We ran transition-state theory on ωB97M-V//r²SCAN+rVV10 on the reaction Ru(dmpd)* + H2 → RuH(dmpd)* + H* (with that H on an atom that held the fragment) on amorphous Si3N4 with 4.3 NH2 and 4.3 NH per nm², carrying the product of N-H* + Ru(dmpd)2 → N-Ru(dmpd)* + Hdmpd (10 Pa gas pressure, 1.16 nm² cell) (remark: not checked against measurements; its edge-sharing tetrahedra may be unusually reactive; one patch of a glass that a learned potential made; the precursor's own reaction is doubtful; the slab has a lower form) and found that its Ea(from adsorbed state, 250 °C) in the Arrhenius rate law is 0.49 eV, its log10 of the rate constant from the adsorbed state in s⁻¹ at 250 °C is 8.2, its common logarithm of the rate coefficient for the reverse process (per second) at 250 °C is 6.2 and its log10 of the one-way (forward) rate per site in s⁻¹ at 250 °C, with no reverse reaction is -1.1. We ran transition-state theory on rev-vdW-DF2//r²SCAN+rVV10 on the reaction O-H* + Ru(EtCp)2 → O-Ru(EtCp)* + EtCpH (Ru(EtCp)2 = bis(ethylcyclopentadienyl)ruthenium) at a full inhibitor layer of phenylphosphonic acid (bound by PhPO3H2 + OH* → PC6H6O3* + H2O; 3.4 per nm²), less one molecule per cell, on amorphous SiO2 surface with an OH density of 4.1 nm⁻² (10 Pa gas pressure, 1.45 nm² cell) (remark: not checked against measurements; from a constrained structure, not a true saddle; one patch of a glass that a learned potential made; the slab has a lower form; with estimated vibrations) and found that its Ea(from adsorbed state, 250 °C) in the Arrhenius rate law is 2.48 eV, its log10 of the rate constant from the adsorbed state in s⁻¹ at 250 °C is -12.8 and its base-10 logarithm of the reactive sticking coefficient, 250 °C is -25.9. We ran transition-state theory on ωB97M-V//r²SCAN+rVV10 on the reaction HfCl4 → HfCl3* + Cl* at a full inhibitor layer of butyl(dimethylamino)dimethylsilane (bound by SiMe2(nBu)(NMe2) + H* → SiC6H15* + C2H7N; 2.5 per nm²) on amorphous HfO2 surface with an OH density of 6.7 nm⁻² (10 Pa gas pressure, 1.19 nm² cell) (remark: not checked against measurements; from a constrained structure, not a true saddle; one patch of a glass that a learned potential made; the top may be a constrained point on the way into the layer; the top of the way in, as none of the reaction's own was located; with estimated vibrations) and found that its Ea(from adsorbed state, 250 °C) in the Arrhenius rate law is 1.16 eV, its log10 of the rate constant from the adsorbed state in s⁻¹ at 250 °C is -0.3 and its base-10 logarithm of the reactive sticking coefficient, 250 °C is -12.5. When the reaction ZrCp(NMe2)3 → Zr(C5H5)(NMe2)2* + NMe2* (ZrCp(NMe2)3 = (cyclopentadienyl)tris(dimethylamido)zirconium) at a full inhibitor layer of aniline (bound by aniline → C6H6N* + ½ H2; 4.5 per nm²) on bare TiN(100) (1.78 nm² cell, gas at 10 Pa) is calculated with transition-state theory on optB88-vdW//r²SCAN+rVV10 (remark: not checked against measurements; from a constrained structure, not a true saddle; its electronic state is in doubt; the inhibitors move aside, over an unknown barrier; with estimated vibrations), the Ea(from adsorbed state, 250 °C) in the Arrhenius rate law is 4.87 eV and the log10 of the rate constant from the adsorbed state in s⁻¹ at 250 °C is -38.9.